Simulation summary

compound, space group, case, method, remark, result
interstitial Mg in amorphous MoN, -, "inserted into the largest voids, then relaxed, average over sites", r²SCAN, not checked against measurements; a learned potential made the glass; the glass settled further at some sites, incorporation energy with respect to bulk Mg -0.93 eV
NbSi₂, "P6₂22, #180", W replacing Si, PBEsol on r²SCAN geometries, not checked against measurements, heat of solution of tungsten (references: bulk W and bulk Si) 2.84 eV
Mo2C, Pbcn, "interstitial N, most stable site, N taken from NH3 with release of H2", r²SCAN+rVV10 on rescaled r²SCAN geometries, "not checked against measurements; the lowest interstitial has a host atom off its site, which may take a high barrier to reach; in the undisturbed crystal it would dissolve less, bind to vacancies more strongly and perhaps move faster", heat of solution without zero-point correction 1.48 eV; E_sol incl. r2SCAN ZPE 1.06 eV
Ti₃SiC₂, "P6₃/mmc, #194", Y replacing Si, r²SCAN, not checked against measurements, heat of solution of yttrium (references: bulk Y and bulk Si) 2.12 eV
TaN, P-6m2, "Re on Ta's site, rich limits set by the pure elements or spontaneous vacancies, ignoring other compounds", r²SCAN, not checked against measurements, heat of solution of bulk rhenium at the Ta-rich limit 3.46 eV; heat of solution of bulk rhenium at the N-rich limit 0.81 eV
NiAl, "Pm3̄m, #221", "Ir replacing Ni, rich limits from the elemental reference phases or the onset of spontaneous vacancy formation, neglecting secondary compound phases", optB86b-vdW on r²SCAN geometries, not checked against measurements, heat of solution of bulk iridium at the Ni-rich limit -0.36 eV; heat of solution of bulk iridium at the Al-rich limit -1.42 eV
IrSi, "Pnma, #62", Zr replacing Si, optB86b-vdW on r²SCAN geometries, not checked against measurements, heat of solution of zirconium (references: bulk Zr and bulk Si) 0.69 eV
TiSi, "Pnma, #62", "K replacing Ti, rich limits from the elemental reference phases or the onset of spontaneous vacancy formation, neglecting secondary compound phases", RPBE on r²SCAN geometries, not checked against measurements, heat of solution of bulk potassium at the Ti-rich limit 6.01 eV; heat of solution of bulk potassium at the Si-rich limit 4.53 eV
TiN, "Fm3̄m, #225", "Be replacing N, rich limits from the elemental reference phases or the onset of spontaneous vacancy formation, neglecting secondary compound phases", r²SCAN, not checked against measurements, heat of solution of bulk beryllium at the Ti-rich limit 2.20 eV; heat of solution of bulk beryllium at the N-rich limit 4.42 eV
Zr, "P6₃/mmc, #194", substitutional Fe, optB86b-vdW on r²SCAN geometries, not checked against measurements, E_sol(Fe) vs. bulk Fe 0.98 eV
NiSi2, Fm-3m, "Ag on Si's site, rich limits set by the pure elements or spontaneous vacancies, ignoring other compounds", RPBE on r²SCAN geometries, not checked against measurements, heat of solution of bulk silver at the Ni-rich limit 0.05 eV; heat of solution of bulk silver at the Si-rich limit 0.52 eV
NbAl₃, "I4/mmm, #139", "V_Al–N complex, energetically preferred Al site, 3 Al and 2 Nb around N, vacancy creation energy counted, N supplied by N₂ gas, removed Al transferred to its elemental reservoir", RPBE on rescaled r²SCAN geometries, not checked against measurements, heat of solution without zero-point correction 1.92 eV; E_sol incl. r2SCAN ZPE 1.94 eV
an extra Pt atom in amorphous Ti47N33O20, -, "relaxed from the largest voids, mean over sites", PBEsol on r²SCAN geometries, not checked against measurements; a learned potential made the glass; the glass settled further at some sites, incorporation energy with respect to bulk Pt 0.56 eV
WC, "P6̄m2, #187", "V_C–B complex, B coordination: 6 W + 2 C, vacancy E_f included, reference states: α-B (rhombohedral) and pure C", RPBE on rescaled r²SCAN geometries, not checked against measurements, heat of solution without zero-point correction 0.68 eV
Ti5Si3, P63/mcm, "H trapped at a vacancy of Si, H next to 3 Ti, including the vacancy's formation, H taken from H2 gas, removed Si referred to the pure element", r²SCAN+rVV10 on rescaled r²SCAN geometries, not checked against measurements, heat of solution without zero-point correction 3.12 eV; E_sol incl. r2SCAN ZPE 3.18 eV
an extra Ge atom in amorphous AlN, -, "charge +2, Fermi level at mid-gap, mean over cells' lowest sites", PBEsol on r²SCAN geometries, not checked against measurements; a learned potential made the glass, incorporation energy with respect to bulk Ge 1.80 eV; incorporation energy relative to an isolated Ge atom -2.35 eV
AuAl₂, "Fm3̄m, #225", "Cu replacing Al, rich limits from the elemental reference phases or the onset of spontaneous vacancy formation, neglecting secondary compound phases", optB86b-vdW on r²SCAN geometries, not checked against measurements, heat of solution of bulk copper at the Au-rich limit 0.24 eV; heat of solution of bulk copper at the Al-rich limit 0.90 eV
interstitial Na in amorphous WSi₂, -, "inserted into the largest voids, then relaxed, average over sites", PBEsol on r²SCAN geometries, not checked against measurements; a learned potential made the glass, incorporation energy with respect to bulk Na 0.95 eV
CoSi₂, "Fm3̄m, #225", "Re replacing Co, rich limits from the elemental reference phases or the onset of spontaneous vacancy formation, neglecting secondary compound phases", optB86b-vdW on r²SCAN geometries, not checked against measurements, heat of solution of bulk rhenium at the Co-rich limit 2.45 eV; heat of solution of bulk rhenium at the Si-rich limit 1.10 eV
TiAl₃, "I4/mmm, #139", "V_Al–Br complex, lowest-energy Al site, Br coordinated by 4 Ti and 8 Al, vacancy formation energy included, Br from HBr releasing H₂, Al referenced to the pure element", RPBE on rescaled r²SCAN geometries, not checked against measurements, heat of solution without zero-point correction 2.66 eV; E_sol incl. r2SCAN ZPE 2.66 eV
interstitial W in amorphous Si₄O₅N₂, -, "q = +1, midgap Fermi level, mean over the most stable site in each supercell", HSE06 on r²SCAN geometries, not checked against measurements; a learned potential made the glass, incorporation energy relative to an isolated W atom -3.14 eV
RuSi, "Pm3̄m, #221", Ga interstitial, RPBE on r²SCAN geometries, not checked against measurements; it pushes an atom of Si off its site, E_sol(Ga) vs. bulk Ga 6.15 eV
glassy Al₂SiO₅, -, "one Ne atom, deepest energy well in a single cell, centered 2.62 Å from the closest atom of the undisturbed matrix, with a closest contact of 2.66 Å between Ne and O", rev-vdW-DF2 on r²SCAN+rVV10 geometries, not checked against measurements; a learned potential made the glass, "solution energy (relative to the free gas, negative if bound) 0.01 eV"
Mo₃Si, "Pm3̄n, #223", Ta replacing Mo, PBEsol on r²SCAN geometries, not checked against measurements, heat of solution of tantalum (references: bulk Ta and bulk Mo) -0.20 eV